[r²SCAN] CaMn2F6 (space group P-31m): density = 3.51 g cm⁻³, energy relative to competing phases = 40 meV atom⁻¹, cohesive energy of the solid = 4.84 eV atom⁻¹
[r²SCAN+rVV10] NiPd₂Te₂ (space group Ibam): density = 9.53 g cm⁻³, energy relative to competing phases = 3 meV atom⁻¹, cohesive energy of the solid = 4.07 eV atom⁻¹, total density of states (TDOS) at EF = 0.54 per eV per atom
[r²SCAN+U] Bi₇Cu₁₆HfO₃₂ (space group C2): density = 8.26 g cm⁻³, energy relative to competing phases = 31 meV atom⁻¹, total density of states (TDOS) at EF = 0.16 per eV per atom
[r²SCAN+rVV10] germanium(II) iodide (space group R3̄m): density = 5.04 g cm⁻³, energy relative to competing phases = -36 meV atom⁻¹, cohesive energy of the solid = 2.61 eV atom⁻¹; vs lab value: GeI2 (P-3m1): cohesive energy = 2.31 eV per atom (heats of formation)